crystal	symmetry	case	theory	remark	result	observed
Ti₃Hg₂B₄	Immm	-	DFT-r2SCAN	-	volume 12.4 Å³/atom	-
Ni₃Si₂	Pnma	-	DFT-PBEsol	-	shear modulus 85 GPa; Young's modulus 223 GPa	Ni3Si2 (Cmc21): Young's modulus 166.77 GPa
Rb₁₁SbTe₄	I4/m	-	r2SCAN+rVV10	-	formation energy -1.02 eV/atom	-
Sr₃TeSe₂	Immm	-	r2SCAN+rVV10	-	volume 32.6 Å³/atom	-
(111)-oriented Mg₃Si₂ surface	P4/mbm	-	DFT-r2SCAN	-	work function 3.85 eV	-
ordered Hg₀.₇₅Cd₀.₂₅Te₀.₅S₀.₅	C2	-	DFT-HSE06	-	calculated band gap 0.45 eV	-
Mn₂TaAl	Fm-3m	-	DFT-r2SCAN	-	density 9.10 g/cm³; energy above competing phases 24 meV/atom; cohesive energy 4.72 eV/atom; states at Fermi level 0.55 per eV per atom	-
BeGa₂N₂	Cm	-	DFT-r2SCAN	-	volume 11.3 Å³/atom	-
K2Ba3Ag18	P6/mmm	-	r2SCAN+rVV10	-	net magnetic moment 0.00 μB/atom	-
Mn₇Al₆B₂₈	P6/m	-	DFT-r2SCAN	-	volume 8.5 Å³/atom	-
triclinic WO3	P-1	-	DFT-HSE06	-	calculated least direct gap 2.99 eV	band gap 2.6 eV (δ (triclinic), before transition to ε phase near -40 C)
Sb₂Te₃	Pnma	-	r2SCAN+D4	-	mean surface energy of the equilibrium shape 0.24 J/m²; share of the equilibrium shape on its main form of face 36 %; flatness of the equilibrium shape 1.42; elongation of the equilibrium shape 1.64; sphericity of the equilibrium shape 0.86; formation energy of a 5 nm particle -0.028 eV per atom	-
Cs8Zr4Ti6Si6O35Te	P1	-	DFT-r2SCAN	-	net magnetic moment 0.00 μB/atom	-
(01-12)-oriented SrO surface	R-3m	-	RPBE	on (01−12), C next to Sr, H to O and Sr	barrier to splitting gaseous CH4 in RPBE 0.55 eV; transition-state energy for splitting CH4 in RPBE 0.55 eV	-
(110)-oriented Cs₄Pr₆OsI₁₃ surface	C2/m	-	r2SCAN+rVV10	4f levels left out	ionization energy 2.87 eV	-
Mg3IrO6	Ia-3	-	DFT-r2SCAN	-	volume 10.7 Å³/atom	-
wurtzite-derived CdGeN₂	-	-	DFT-r2SCAN	-	density 6.74 g/cm³; cohesive energy 3.74 eV/atom	-
AuReN₂	R-3m	-	DFT-r2SCAN	-	bulk modulus 243 GPa	-
MnAs₂O₄	P2₁/c	-	r2SCAN+U+rVV10	-	density 4.26 g/cm³; energy above competing phases -26 meV/atom	-
Y₄N₂Te₃	Pnnm	-	DFT-r2SCAN	-	shear modulus 37 GPa; Young's modulus 92 GPa	-
Ni₇AuGa₁₆S₃₂	C2/m	-	DFT-HSE06	-	calculated band gap 1.17 eV	-
Ti₄CuAu₃	P4/nmm	neutral copper vacancy	DFT-r2SCAN	-	change of the net moment by a vacancy 0.00 μB	-
GdBeBO4	P1	-	DFT-HSE06	-	calculated band gap 6.96 eV	-
B2 ZrCo	Pm-3m	no spin	r2SCAN+rVV10	-	density 7.96 g/cm³; cohesive energy 5.61 eV/atom; states at Fermi level 1.15 per eV per atom	ZrCo (Pm-3m): density 7.7 g/cm³